Simulation summary

otherwise clean GaN(11-20), reaction CH3* → CH2* + H* (decomposition of an adsorbed fragment; the group's H moves to a surface N atom that is three or more bonds from its site, and its C atom bonds to a surface Ga atom that is two bonds from its site) at two bonded surface atoms (Ga-CH3 and N-H), 1.14 nm² cell; HSE06-D3(BJ)//r2SCAN+rVV10 (remark: not checked against measurements); ΔE_rxn 1.60 eV; reaction energy for forming the product at the most favourable site found 0.47 eV